compound & theory & distance between the newly bonded Mo and H atoms in the first product [angstrom] & Mayer's bond order for the new molybdenum-hydrogen bond in the first-listed product & q_Hirshfeld(Mo) in product 1 [e] & new Ge–C bond length in the second product [angstrom] & Mayer bond order between the newly bonded Ge and C atoms in the second product & Hirshfeld charge on Ge in the second product [e] \\
\hline
vapor-phase reaction CpMo(CO)2(allyl) + GeH₄ ⟶ CpMo(CO)2H + GeH₃CH₂CHCH₂ & ωB97X-D3(BJ) & 1.67 & 0.80 & 0.36 & 1.96 & 0.98 & 0.28 \\